First-principles data

Crystal	Functional	Work of separation [J/m^2]	Shortest distance across the interface [angstrom]	Interfacial dipole shift [eV]
Fm-3m NaBr(100) on Immm RbO(001), fit 2	r2SCAN+rVV10	0.0930	3.68	0.0531
SrMg2N2(10-11) (P-3m1) with a MgS(100) (Fm-3m) overlayer	r2SCAN+rVV10	0.804	2.15	1.02